First-principles data

[r²SCAN+rVV10 with PBEsol's Born charges and ε∞] Zn-doped, O-deficient anatase TiO₂ (1 Zn_Ti + 1 V_O in 12 f.u.), energetically preferred among the configurations studied, no residual stress, space group No. 8 (Cm), a ≤ b (ideal anatase host axes), monodomain at 0 K with strain held fixed (remark: this method missed its lab check): ε_r along b between E = −1 and +1 MV/cm = 44.2, induced polarization ΔP_b at 1 MV/cm (E ∥ b, polarity with the weaker response) = 3.82 μC/cm², volumetric capacitive energy density at 1 MV cm⁻¹ along b, for the field sign giving the smaller induced polarization = 1.89 J/cm³, induced dipole moment per unit volume at 1 MV/cm along the dielectrically softer sense of b = 3.83 μC/cm², stored energy density at 1 MV/cm along the b axis for the softer field polarity = 1.93 J/cm³
[DFT-LDA] rutile TiO2, (110) film strained 25% of the way to the lattice of SnO2, space group Ima2, the ideal rutile cell's axes a ≤ b, single domain at 0 K and fixed strain (remark: the same calculation in r2SCAN+rVV10 missed its lab check; functionals disagree on whether it's polar; the cell is polar, so this may be a frozen ferroelectric's response; its symmetry isn't settled; undoped rutile TiO2 comes out much too soft): out-of-plane ε_r between E = −1 and +1 MV/cm = 137, P(1 MV/cm) − P(0) along the film normal = 12.07 μC/cm², dielectric energy storage density under a field of 1 MV/cm perpendicular to the film = 5.92 J/cm³